Calculated properties

crystal & space group & theory & result \\
\hline
orthorhombic RuScSi & - & r²SCAN & interband contribution to ε$_2$ at 0.5 eV 47; interband contribution to ε$_2$ at 0.75 eV 28; interband contribution to ε$_2$ at 1 eV 22; interband contribution to ε$_2$ at 1.25 eV 25; interband contribution to ε$_2$ at 1.5 eV 18; interband contribution to ε$_2$ at 2 eV 19 \\
Y2Pt4AlSi3 & P-4m2 & r²SCAN & calculated band-gap energy (incl. SOC) 0.00 eV \\